First-principles data

| crystal | system | functional | remark | result |
|---|---|---|---|---|
| formation of cyclo[C(CHC)CH(O)CHCCH]* and H* from cyclo[C(CHC)CH(O)CHCHCH]* on the Rh(100) facet | - | RPBE//rev-vdW-DF2 | - | activation energy (E_a) relative to the adsorbed reactant state 1.12 eV |
| SiH2CH2CHCH2_ad → CH2CHCH2_ad + SiH2_ad on NiSi(010) (Ni/Si-term., b < a < c) | - | rev-vdW-DF2 | this method missed its lab check | activation energy (E_a) relative to the adsorbed reactant state 0.93 eV |
| loss of one H atom from adsorbed H2O2 to the Ir(111) surface, leaving OOH* and H*, at a CH2CHCH2 precoverage of 2.9 per nm² | lateral cell area: 1.03 nm² | rev-vdW-DF2 | this method missed its lab check on clean surfaces' barriers | activation energy (E_a) relative to the adsorbed reactant state 0.43 eV |
| reaction Al(CH3)2Cl2* → Al(CH3)Cl2* + CH3* on Al-terminated D0₂₃-ZrAl3(110) | - | r2SCAN+rVV10//rev-vdW-DF2 | the same calculation in rev-vdW-DF2 missed its lab check; the saddle is mainly another motion than the bond's breaking; further bonds break past the saddle | activation energy (E_a) relative to the adsorbed reactant state 0.55 eV |
| reaction SiCH3* → CH3* + Si* on Si-terminated NiSi2(111) precovered with 5.2 CH3 per nm² | lateral cell area: 1.15 nm² | optB88-vdW//rev-vdW-DF2 | the same calculation in rev-vdW-DF2 missed its lab check on clean surfaces' barriers | activation energy (E_a) relative to the adsorbed reactant state 1.05 eV; transition-state energy relative to the separately adsorbed products 1.30 eV; ΔE_a,app (covered − clean), with gas-phase reference states 0.16 eV |
| the reaction Mo(NH3)Cp2* → MoCp2* + NH3* on Mo/N-terminated β-Mo2N(001) | - | RPBE//rev-vdW-DF2 | an adsorbate's ring lies on the surface, and has nearly left its metal; the barrier may be far too high, as the path may not begin at the reactant's lowest pose | activation energy (E_a) relative to the adsorbed reactant state 0.23 eV |
| splitting of adsorbed Nb(CH3)3Cl2 into adsorbed Nb(CH2)(CH3)2Cl2 and one hydrogen adatom on Si-terminated NbSi2(10-12) with silicon predeposited at an areal density of 13.7 atoms/nm² | lateral cell area: 1.53 nm² | rev-vdW-DF2 | this method missed its lab check on clean surfaces' barriers; an adsorbed state may be short-lived; a ligand has nearly left the adsorbed molecule; the layer has a lower arrangement that the search missed | activation energy (E_a) relative to the adsorbed reactant state 1.27 eV |
| loss of one H atom from adsorbed CH3OH to the Ru(0001) surface, leaving CH3O* and H*, at a fluorine precoverage of 11.8 atoms per nm² | lateral cell area: 1.02 nm² | rev-vdW-DF2 | this method missed its lab check on clean surfaces' barriers; the barrier may be too high, as the path starts above the reactants' lowest state | activation energy (E_a) relative to the adsorbed reactant state 2.03 eV; transition-state energy relative to the separately adsorbed products 1.17 eV; transition-state energy referenced to the vapor-phase reactant 0.59 eV; ΔE_a,app (covered − clean), with gas-phase reference states 0.61 eV |